crystal & symmetry & case & method & remark & result \\
\hline
amorphous gallium-zinc oxide (2:1 Ga:Zn) & - & O atom (bonded to 1 Ga and 2 Zn; to 1 Ga and 3 Zn without the defect; 3.77 Å from the defect) at interstitial H (charge -1; as a hydroxyl; nearest metals Ga at 2.5 Å, Ga at 2.7 Å, Ga at 3.1 Å, Ga at 3.3 Å and Ga at 3.3 Å) & HSE06 on r2SCAN geometries & such values missed their lab check; a learned potential made the glass; metals trap two of the electrons; includes a lasting rearrangement of the glass & electric quadrupole coupling constant C_Q of the O-17 nucleus 4.90 MHz \\
metathesis reaction Hf(C2H5)2F2 + Zn(C2H5)2 → Hf(C2H5)3F + Zn(C2H5)F in the gas phase & - & - & ωB97X-D3(BJ) & - & change in entropy from reactants to products at 298 K and 1 bar -14.0 J/(mol K); ΣZPE(products) − ΣZPE(reactants) -1.8 kJ/mol \\
diamond cubic Si & Fd-3m, #227 & defect pair of a substitutional C atom and a substitutional N atom (C_Si–N_Si), total magnetic moment 1 μB for q = 0 and 0 μB for q = -1 & r2SCAN + one-dimensional multiphonon theory with HSE06 coupling & from an extrapolated curve; other routes probably dominate; such values missed their lab check badly, and real capture can be far faster & direct non-radiative multiphonon capture cross-section for holes at room temperature, defect initially in charge state -1 1.7e-15 cm² \\
amorphous indium-zinc oxide (1:2 In:Zn) & - & In atom (bonded to 5 O; to 6 O without the defect; 2.75 Å from the defect) at an O vacancy holding two H (charge +2; as one H on metal and a hydroxyl; the missing O was bonded to 2 In and 2 Zn; nearest metals In at 2.1 Å, Zn at 2.1 Å, Zn at 2.4 Å, In at 2.8 Å and Zn at 3.0 Å) & HSE06 on r2SCAN geometries & such values missed their lab check, which had only other elements; a learned potential made the glass; the sign means little, as η is near 1 & C_Q(¹¹⁵In) -193 MHz \\
a-Si:H (10% H, H12Si108 cell) & - & reaction Si-H + HBr → Si-Br + H2 of one molecule with one Si-H bond, one 1.49 Å Si–H bond picked for a low transition state, attacked Si bonded to H at 1.49 Å and Si at 2.32, 2.32 and 2.35 Å, leaving H bonded to 1 Si & PBE0-D3(BJ) on r2SCAN+rVV10 geometries & barely checked against measurements; a learned potential made the glass; other bonds change too; probably about 0.2 eV too low, to judge by coupled cluster on molecules; the highest of 3 saddles; a higher saddle may lie on the way & ΔE‡ relative to the molecule's lowest minimum beside the bond 0.18 eV \\
3C-SiC & - & W substituting for Si (W_Si), 1 × 10²⁰ cm⁻³ defects in the +1 charge state, 1 unpaired electron each, excluding scattering by free carriers & r2SCAN + T-matrix and Boltzmann transport & this method missed its lab check on dopants that give free carriers; the defect's scattering is probably a little low; leaves out scattering by the defect's spin or reorientation; the force constants are rough & mean inverse phonon lifetime at 2 THz from defect-induced force-constant changes alone 0.99 ns⁻¹; mean inverse phonon lifetime at 3 THz from defect-induced force-constant changes alone 8.0 ns⁻¹; mean inverse phonon lifetime at 4 THz from defect-induced force-constant changes alone 58 ns⁻¹; mean inverse phonon lifetime at 6 THz from defect-induced force-constant changes alone 120 ns⁻¹; mean inverse phonon lifetime at 8 THz from defect-induced force-constant changes alone 140 ns⁻¹; mean inverse phonon lifetime at 12 THz from defect-induced force-constant changes alone 62 ns⁻¹ \\
the reaction Ni(CH2CHCH2)2* → Ni(CH2CHCH2)(CH2CHCH)* + H* on Ni/Si-terminated NiSi(111) precovered with 2.6 N(CH3)2 per nm² & - & 1.16 nm² cell & RPBE//rev-vdW-DF2 & the layer rearranges into a higher form than its reference, and a lower one may exist; it binds differently on the clean surface & ΔEa,app (covered − clean), with gas-phase reference states 2.17 eV \\
alpha-Al2O3 & - & defect pair of Zr substituting for Al and Zr substituting for Al (Zr_Al–Zr_Al), most stable configuration of each charge state & DD-r2SCAN & the spin is unsure; not checked against measurements & relaxation volume ΔV_rel of the 0 charge state 23.2 Å^3; rate of change of formation energy with (001) in-plane biaxial tensile strain at charge 0 -777 meV/%; slope of defect formation energy vs. axial tensile strain, uniaxial stress in the [100] direction, q = 0 -274 meV/% \\